DFT results

DFT-r2SCAN gives Na3ZnB5O10 in P21/c a m*h (6° off [101]) of 4.6 m_e, a m*h (6° off [10−1]) of 10 m_e and a b-axis hole mass mh,b of 27 m_e.
r2SCAN+U gives VSe₂O₆ in P2₁/c, no. 14 a me* at 2° from a of 1.5 m_e, an electron mass 2° off the ab-plane normal of 2.7 m_e and an electron m* (∥ b) of 3.3 m_e.
r2SCAN+rVV10 gives La₆Ge₃I₅ in C2/m, no. 12 a shear modulus G of 18.7 GPa, an elastic modulus of 46.8 GPa, a Poisson's ratio (μ) of 0.26, a calculated density of 5.52 g/cm³, a bulk modulus of 30.9 GPa and a universal elastic anisotropy index of 1.3.
DFT-r2SCAN gives the La-Au-Sn compound LaAu₃Sn₂ in Immm, no. 71 a N(EF) including spin-orbit coupling of 0.35 per eV per atom.
r2SCAN+U+rVV10 predicts that CeFe₂Br₈ (cerium iron bromide) in C2/m, no. 12 has an energy separation to the next valence band of the same spin of 0.00 eV.
DFT-r2SCAN gives the Ba-Pd-Ga-Sn compound Ba₂PdGa₃Sn₄ in P-4m2, no. 115 an E_f of -0.50 eV per atom.
DFT-r2SCAN predicts that Ca₂MgPt₄Si₃ (calcium magnesium platinum silicide) in P-4m2, no. 115 has an absolute value of eQV_zz/h at the magnesium nucleus of 3.03 MHz and a max. NQR freq. (Mg) of 0.909 MHz.
DFT-r2SCAN gives Pm₃MgAlS₇ (promethium magnesium aluminum sulfide) in P6₃, no. 173 a first-neighbor distance r(Al–S) of 2.23 Å, a first-neighbor distance r(Mg–S) of 2.54 Å and a first-neighbor distance r(Pm–S) of 2.82 Å.
DFT-r2SCAN predicts that Rh₅Mg₂Si₂As in P4/mbm, no. 127 has a Fermi-level density of states of 0.21 per eV per atom.
DFT-r2SCAN predicts that PrP2 in P21/c has a Pr 5d projected DOS at the Fermi level (states/eV per Pr atom) of 0.048 and a P 3p projected DOS at the Fermi level (states/eV per P atom) of 0.025.
r2SCAN+U predicts that CaFe₃O₁₃P₃ in P2₁/m, no. 11 has an elastic stiffness constant C46 of 1.7 GPa.
DFT-r2SCAN gives the Sc-Pd-Zn-Al compound Sc₄PdZnAl₂ in R-3m, no. 166 a shear modulus G of 42.8 GPa, an elastic modulus of 111 GPa, a Poisson's ratio (μ) of 0.29, a calculated density of 4.45 g/cm³, a bulk modulus of 88.7 GPa and a universal elastic anisotropy index of 2.3.
DFT-r2SCAN gives the Sc-Ta-Co compound ScTaCo₄ in F-43m, no. 216 an incompressibility of 185 GPa.
DFT-r2SCAN predicts that the Ru-Ir compound Ru₃Ir₅ in I-4m2, no. 119 (remark: metallic, and in good metals electrons carry most of the heat) has a B/G ratio of 1.49, a longitudinal wave speed cL of 6.05 km/s, a transverse sound velocity of 3.60 km/s, an average speed of sound of 3.99 km/s, a TD of 494 K and a minimum phonon thermal conductivity of 1.3 W m⁻¹ K⁻¹.
r2SCAN+U+rVV10 predicts that CuZnO₃H₃Cl in P2₁/m, no. 11 has a principal EFG component Vzz at the Cu site of -13.6 ×10²¹ V/m², a Cu-site field-gradient asymmetry parameter of 0.09, an absolute value of eQV_zz/h at the copper nucleus of 72.4 MHz, a max. NQR freq. (Cu) of 36.3 MHz, a principal EFG component Vzz at the Zn site of 5.24 ×10²¹ V/m² and a Zn-site field-gradient asymmetry parameter of 0.41.
DFT-r2SCAN predicts that the Co-Zn-Ga compound Co₂Zn₃Ga₇ in C2/c, no. 15 has a Co 3d projected DOS at the Fermi level (states/eV per Co atom) of 0.90, a Zn 3d projected DOS at the Fermi level (states/eV per Zn atom) of 0.007, a Ga 4s projected DOS at the Fermi level (states/eV per Ga atom) of 0.043 and a Ga 4p projected DOS at the Fermi level (states/eV per Ga atom) of 0.25.
When Na2Mo2O7 (Cmce) is measured, the density is 3.53 g/cm³ (orthorhombic). DFT-r2SCAN predicts that sodium dimolybdate in Cmce, no. 64 has a shear modulus G of 26.7 GPa, an elastic modulus of 68.1 GPa, a Poisson's ratio (μ) of 0.28, a calculated density of 3.71 g/cm³, a bulk modulus of 46.5 GPa and a universal elastic anisotropy index of 1.0.
r2SCAN+rVV10 predicts that Y₆CoTe₂ (yttrium cobalt telluride) in Amm2, no. 38 has a net spin moment of 0.00 μB per atom.
r2SCAN+rVV10 predicts that La3CuSe6 in P21/m has an average partial charge on lanthanum by Bader partitioning of 1.83 e, an average partial charge on copper by Bader partitioning of 0.32 e and an average partial charge on selenium by Bader partitioning of -0.97 e.
DFT-r2SCAN predicts that bismuth(III) carbonate in I2₁3, no. 199 has a me* of 1.90 m_e.
DFT-r2SCAN gives KRu2O6 in P-31m a principal EFG component Vzz at the K site of -1.20 ×10²¹ V/m², a K-site field-gradient asymmetry parameter of 0.06, an absolute value of eQV_zz/h at the potassium nucleus of 1.75 MHz, a max. NQR freq. (K) of 0.876 MHz, a principal EFG component Vzz at the Ru site of -1.58 ×10²¹ V/m² and a Ru-site field-gradient asymmetry parameter of 0.33.
DFT-r2SCAN predicts that the Y-Ir-Al-Sn compound Y₂Ir₄AlSn₃ in P-4m2, no. 115 has a first-neighbor distance r(Ir–Sn) of 2.57 Å, a first-neighbor distance r(Ir–Al) of 2.59 Å and a first-neighbor distance r(Y–Sn) of 3.29 Å.
DFT-r2SCAN predicts that Ba2Fe4AsP3 in Amm2 has a barium 5p occupation number per atom of 6.0, a Ba 5p-band center vs. EF (occupied states) of -13.98 eV, an iron 3d occupation number per atom of 6.7, a Fe 3d-band center vs. EF (occupied states) of -2.83 eV, an arsenic 4s occupation number per atom of 1.7 and an As 4s-band center vs. EF (occupied states) of -11.35 eV.
DFT-r2SCAN predicts that the Hf-Mo compound Hf₂Mo in I4/mmm, no. 139 has a N(EF) including spin-orbit coupling of 1.10 per eV per atom.